Simulation summary

WPd2Ag (P4/mmm), neutral Pd vacancy, 32-atom cell, from the pure elements | PET-MAD-S 1.6 (machine-learned potential) | energy of formation 2.3 eV
BaIrRhSi₂ (I-4m2, No. 119), neutral Ir-on-Si antisite (IrSi), 25-site supercell | vdW-DF-cx | mean density of states in a window of roughly ±0.4 eV centred on EF 0.432 states/eV per atom
CdGa₂Se₂Te₂ (P1, No. 1), substitutional Ge impurity at the Ga site (GeGa) (site 1 of 2), sublattice concentration 1/10 | DFT-LDA (remark: doubtful: the moment doesn't fit the electron count, so bands are partly filled on this k-mesh) | calculated largest eigenvalue gap in the neighborhood of the Fermi level 0.652 eV | calculated E_LUMO − E_HOMO 0.000 eV
Rh₃Al₄ (R-3m, No. 166) | WC | mean density of states in a window of roughly ±0.2 eV centred on EF 0.476 states/eV per atom